DFT results

According to GW (G0W0 from PBE), InAl2GaO6 (No. 146) has a calculated band gap Eg of 4.70 eV. At the HSE03 level, the (110) surface plane of Pb2TeS (No. 123) (9.4-Å-thick slab) shows an EA of 3.89 eV. At the GGA-PBE level, a neutral Si_Ni center (site 3 of 3) in CoNi3Si4 (No. 6) (32-atom supercell) shows an electronic density of states near the Fermi level (within about 0.4 eV) of 0.322 states/eV per atom. At the PET-MAD-S 1.6 (machine-learned potential) level, a neutral N_i center in ScN (No. 225) (supercell of 32 atoms, under nitrogen-rich conditions) shows an E_f of 3.99 eV. According to LDA, the (010) surface of W3Ge2Si4 (C2/m) (4.6 Å film) has an average nearest-neighbour interatomic distance of 2.524 Å, a film thickness (nucleus to nucleus) of 3.057 Å and a separation of the closest pair of atoms of 2.460 Å. According to GGA-PBEsol, the (100) surface plane of WTiO4 (No. 65) (13.3-Å-thick slab) has a γ_surf of 0.94 J/m². At the GGA-PBE level, a neutral B interstitial in Hf4CNS2 (P-3m1) (32-atom cell, from the pure elements) shows an E_f of 1.72 eV. According to HSE, ZnCdSe2O6 (P21/c) has a calculated band gap Eg of 4.87 eV. According to GGA-PBE, the (100) surface plane of stishovite (SiO2) (10.6-Å-thick slab) has an average nearest-neighbour interatomic distance of 1.750 Å, a film thickness (nucleus to nucleus) of 10.27 Å and a separation of the closest pair of atoms of 1.700 Å. At the HSE06@PBE level, a thin film exposing the (11-20) face of GaAlSbBi (~9 Å thick, indexed on the ordered crystal's axes) shows a calculated band gap Eg of 1.03 eV. According to GGA-PBEsol, a (001) film of InTaO4 (about 8 Å thick, with Se for the outermost O) has an IP of 5.86 eV. According to r²SCAN, the (100) surface plane of t-HfO2 (7.1-Å-thick slab) has an average nearest-neighbour interatomic distance of 2.004 Å, a film thickness (nucleus to nucleus) of 5.618 Å and a separation of the closest pair of atoms of 1.990 Å. According to GGA-PBEsol, a neutral V_Ga center in GaAlP2 (No. 160) (28-atom supercell) has an average outward movement of the atoms coordinating the defect site of -0.003 Å and a maximum displacement of a host atom from its unrelaxed position of 0.539 Å. According to GGA-PBEsol, the (010) surface of Li2HfO3 (C2/c) (8.9 Å film) has an average nearest-neighbour interatomic distance of 1.942 Å, a film thickness (nucleus to nucleus) of 7.787 Å and a separation of the closest pair of atoms of 1.910 Å. According to r2SCAN+rVV10, an In_Ge center (site 2 of 3) in Ge3BrI5 (No. 156) (In doping level: 8.33%) (remark: doubtful: the moment doesn't fit the electron count, so bands are partly filled on this k-mesh) has a net μ_spin per cell of 0.778 μ_B and a largest single-site spin moment (m_max) of 0.239 μ_B. According to GFN1-xTB (tight binding), Mo4Se7S (No. 160) (remark: doubtful: it relaxed to a cell whose proportions differ from the given one's by over 8%) has an enthalpy of mixing ΔH_mix from the R3m end members MoS2 and MoSe2 of -7.755 meV atom⁻¹. According to GGA-PBEsol, columbite TiO2 has an E_form of -3.12 eV per atom. As measured, TiO2 (phase not stated) has a formation enthalpy of -944.7 kJ/mol, or -3.264 eV/atom (298 K). According to revPBE, CrSi2-type TaGe2 has an electronic density of states near the Fermi level (within about 0.4 eV) of 0.326 states/eV per atom. According to r²SCAN, the (010) surface plane of W2Si3Ge (No. 38) (4.6-Å-thick slab) (remark: doubtful) has an electronic density of states near the Fermi level (within about 0.2 eV) of 0.643 states/eV per atom. At the GGA-PBEsol level, the (11-20) surface plane of Y2Sc2Si3 (No. 187) (4.7-Å-thick slab) (remark: doubtful: the gap is so narrow that the bands may be crossed or inverted) shows a calculated band gap Eg of 0.07 eV. According to r²SCAN, a neutral Cd vacancy (site 5 of 5) in Cd5Zn2SSe6 (R3m) (42-atom cell) has an average outward movement of the atoms coordinating the defect site of -0.219 Å and a maximum displacement of a host atom from its unrelaxed position of 0.252 Å. At the PBE+D3(BJ) level, a sheet of Sn4Se5S3 (Cm) (1 layer) (remark: doubtful) shows an IP of 6.07 eV. According to LDA+SOC, a 2D form of BiSbTe2Se (No. 160) (1L nanosheet) (remark: doubtful: it includes the strain energy of another functional's geometry) has a cleavage energy Ecl of 0.36 J/m². According to PET-OMat-S (machine-learned potential), a neutral Mo_Se center (site 3 of 7) in W3MoSe7Te (No. 8) (vs. pure elements, 24 atoms/cell) (remark: doubtful: it includes the strain energy of another functional's geometry) has an E_f of 4.79 eV.